Computed values

Compound, Space group, Case, Theory, Minimum optical phonon frequency ω_min at the Γ point (imaginary modes negative) [1/cm]
C₃₄H₄₂N₆NiS₄, P1̄, under 1 GPa pressure, r2SCAN+D3(BJ), 38.94
ordered Ba₀.₅Sr₀.₅Zn, R3m, -, GGA-PBEsol, 60.99